Calculated properties

r2SCAN predicts that TiHfCAs (P-6m2, #187) has a density of states within about 0.2 eV of the Fermi level of 0.574 states/eV per atom.
PET-MAD-S 1.6+D3(BJ) (machine-learned potential) predicts that GeAsSe (Pnna, #52) (ε_biax = +3% in the (001) plane) (remark: without LO-TO splitting) has a top optical phonon of 302 cm-1.
PET-OMat-S (machine-learned potential) predicts that Rh3PtAl4 (Pmmm) has a lowest optical phonon at the zone centre (negative if imaginary) of 88.60 cm⁻¹.
PBEsol predicts that intermetallic V3Ru (Immm, #71) has a lowest optical phonon at the zone centre (negative if imaginary) of 197.6 cm⁻¹.